DFT results

1. single interstitial Ru atom in a-As$_{2}$Se$_{3}$, charge state +1, averaged over the lowest-energy site in each cell: r2SCAN (remark: a learned potential made the glass; the guest binds to a flaw of the glass in some cells) Q$_{B}$(Ru) 0.35 e, total magnetisation 1 μB
2. single interstitial Ru atom in a-AlN, q = +1, mean over supercells: r2SCAN (remark: a learned potential made the glass) Bader charge of Ru at the migration saddle point -0.05 e
3. InP(110) (clean surface), Ru atom (in O3Ru; bonded to 3 O, and to In of the surface) of reacted RuO4 (split into O3Ru (on In and P) and O (on In and P)), coverage = 0.68/nm2: r2SCAN on r2SCAN+rVV10 geometries (remark: other products may be lower) atoms-in-molecules (AIM) charge on Ru in the ground state 0.92 e